First-principles data

- rhombohedral Ba3La2Y2O9 (R3): r2SCAN reciprocal of the direction-averaged inverse hole effective mass 1.366 m_e, highest zone-center phonon frequency of the computed cell 628.0 cm⁻¹, mixing energy relative to Ba3Y4O9 and Ba3La4O9 in the R3 structure -5.575 meV/atom
- monoclinic Ge2BiSbSe5 (Cm): PBEsol softest optical mode frequency at q = 0 (negative if unstable) -45.10 cm⁻¹
- Ta6W4CuRh (I4/mmm): LDA electronic density of states near the Fermi level (within about 0.4 eV) 0.747 states/eV per atom
- Cu2CrAlO4 (C2/m): PBEsol mean Al-site bond distance (CN = 6) 1.916 angstrom